La2RhC (#71) was studied in MACE-MPA-0 (machine-learned potential), where its bulk modulus equals 58 GPa. Within PET-OMat-S (machine-learned potential), D022-Mn3Ga (I4/mmm) (-1% uniaxial strain along [001]) (remark: without LO-TO splitting) is found to have a highest zone-center phonon frequency of 277 cm-1. Within hybrid DFT (HSE06), PtCuAg2 (P4mm) (remark: doubtful: it includes the strain energy of another functional's geometry) is found to have a formation energy of -0.1 eV/atom. Within r²SCAN+SOC, CuSiO3 (#51) (remark: not the ground state) is found to have a net magnetic moment of 0.2 μB/atom.